Simulation summary

| compound | symmetry | case | functional | remark | net spin on the atom (in its Voronoi cell) [electrons] |
|---|---|---|---|---|---|
| 4H-SiC | P63mc | Fe-on-Si substitution (FeSi), 4H polytype, charge -1, spin 5/2, on the hexagonal site of Si, about C3v symmetry, nucleus: Si with 4 C at 1.85 to 1.90 Å, 3.08 Å from the atom with the most spin, mean of 3 alike | PBEsol on HSE06 geometries | - | 0.027 |
| monoclinic HfO2 | P21/c | vacancy of Hf next to a vacancy of O, charge -1, spin 1/2, on the O site with 3 Hf at a mean 2.08 Å, about C1 symmetry, nucleus: Hf with 7 O at 2.01 to 2.26 Å, 2.12 Å from the atom with the most spin | r2SCAN on HSE06 geometries | this charge is never the stable one | -0.011 |